Q: What does r²SCAN give for NaInSe2 (space group R-3m)?
A: The electronic permittivity by r2SCAN is 6.48.

Task: estimate the r2SCAN+rVV10 result for Sb(BF4)F4 (space group Cmcm).
Answer: formation energy -2.6 eV/atom